BaCdPF (P4/nmm) by r²SCAN+D3(BJ) → theoretical electronic band gap 1.45 eV
GaAlAs2 (P3m1), (11-20) face, film thickness 6.1 Å by PBE → avg. NN distance rNN 2.465 Å, geometric slab thickness excluding atomic radii 4.513 Å, minimum interatomic distance 2.430 Å
CsRbSnBr6 (F-43m) by PBEsol → polycrystalline shear modulus in the Voigt-Reuss-Hill approximation 6.39 GPa, Hill Young's modulus EH 16.27 GPa, elastic constant C11 17.81 GPa, elastic constant C12 8.96 GPa, elastic constant C44 8.18 GPa, maximum phonon frequency at Γ (simulation cell) 208.7 cm^-1
TaNbW2O8 (Cmmm), (010) face, film thickness 7.0 Å by PBE → DOS near EF (about ±0.2 eV) 0.322 states/eV per atom
CaPbHfTiO6 (Pm) by PBEsol → V/N 13.0 Å³ per atom
HfZrSnSe6 (P3m1), As substituting for Se (site 1 of 6), 1 in 24 by PBE+D3(BJ) (remark: doubtful) → total spin moment per cell 0.925 μB
NaAgH2F4 (C2/m), (010) surface, 8.8 Å film by PBEsol → VBM depth below vacuum 5.75 eV
LiGaS2 (P-3m1), (10-10) surface, 12.2 Å film by HSE06@PBE → conduction band minimum below the vacuum level 4.52 eV